Simulation summary

[DFT-r2SCAN] RbCd(NO2)3 (#146): wavenumber of the most intense infrared band = 1297 1/cm, intensity of the strongest infrared line = 1580 km/mol, ΣI_IR = 3262 km/mol, highest polar LO phonon frequency = 1397 1/cm
[r²SCAN+rVV10 and r²SCAN] Cr2TiO8 (#15): wavenumber of the most intense infrared band = 754 1/cm, intensity of the strongest infrared line = 3479 km/mol, ΣI_IR = 11366 km/mol, highest polar LO phonon frequency = 1104 1/cm